First-principles data

φ-AgIn₂ in I4/mcm, Al(Ag), 1/8 substitution | SG4 | density of states within about 0.4 eV of the Fermi level 0.363 states/eV per atom
NiCu₅Al₂ in P4/mmm, Cu(Al)⁰ (next to 8 Cu and 4 Ni), cell size N_atoms = 32 | r²SCAN+rVV10 | density of states within about 0.4 eV of the Fermi level 0.362 states/eV per atom
Hf2Zr2S5Te3 in P1, neutral Te-on-S antisite (site 4 of 5), 24-atom cell | r²SCAN+rVV10+SOC | density of states within about 0.4 eV of the Fermi level 0.154 states/eV per atom
Ta₂Nb₂Mn in I4/mmm, V(Ta)⁰, cell size N_atoms = 25 | HSE06 | density of states within about 0.4 eV of the Fermi level 0.759 states/eV per atom
1T-TaS₂, Ni(Ta), 1/9 substitution | r²SCAN+rVV10 | density of states within about 0.4 eV of the Fermi level 0.382 states/eV per atom | spin polarisation near the Fermi level -3.31 % | net spin moment of the cell 2.117 μB | largest spin moment on one atom 1.333 μB
ScRh₆Ga₅ in C2/m | r²SCAN+SOC | density of states within about 0.4 eV of the Fermi level 0.354 states/eV per atom
Zn3In2Ge3N8 in Cmm2 | HSEsol | density of states within about 0.4 eV of the Fermi level 0.020 states/eV per atom
YbNi₂B₂C in I4/mmm | r2SCAN (remark: doubtful) | density of states within about 0.4 eV of the Fermi level 1.649 states/eV per atom
Mn₂Fe₁₀CoNi in Amm2 | PBEsol (remark: doubtful) | density of states within about 0.4 eV of the Fermi level 1.264 states/eV per atom | spin polarisation near the Fermi level 1.51 % | largest spin moment on one atom 2.219 μB
La₂Pd₂Bi in P4/mbm, V(Bi)⁰, cell size N_atoms = 30 | TASK | density of states within about 0.4 eV of the Fermi level 0.499 states/eV per atom
TaMo₃Se₄Te₄ in Cm | r²SCAN-L | density of states within about 0.4 eV of the Fermi level 0.348 states/eV per atom
TiRhCu₄ in F4̄3m, Ti(Rh)⁰, cell size N_atoms = 24 | HSE06 | density of states within about 0.4 eV of the Fermi level 0.542 states/eV per atom